According to PBE force theorem, Monte Carlo, Ca2CoO4 in I4/mmm (transition: Néel) has a Néel temperature T_N from force-theorem exchange parameters of 324 K.